* Gd2Sn2O7 (Fd-3m), C substituting for O (next to 4 Gd), 1 in 28: DFT-r2SCAN net spin moment of the cell 58 μB, largest spin moment on one atom 6.942 μB
* BaNiO3 (No. 186), Al_Ni, 1 out of 6: vdW-DF2 net spin moment of the cell 0.959 μB, largest spin moment on one atom 0.079 μB